Crystal; Case; Method; Remark; Length of the new Sn-O bond in the product [Å]
hydroxylated rutile SnO2(110) with 4.7 on-top OH and 4.7 bridging OH per square nanometre; reaction OH* + CF3COOH → O2CCF3* + H2O (surface group's replacement), lateral cell area of 1.29 nm²; r2SCAN+rVV10; sensitive to the slab's thickness; 2.09
amorphous SiO2 with 4.1 OH groups per square nanometer; "reaction O-H* + O-Sn(NMe2)3* → (O)2Sn(NMe2)2* + HNMe2 (later ligand exchange; following O-H* + Sn(NMe2)4 → O-Sn(NMe2)3* + HNMe2; the grafted Sn is bonded to one O of the surface), lateral cell area of 1.45 nm²"; r2SCAN+rVV10; one patch of a glass that a learned potential made; 2.01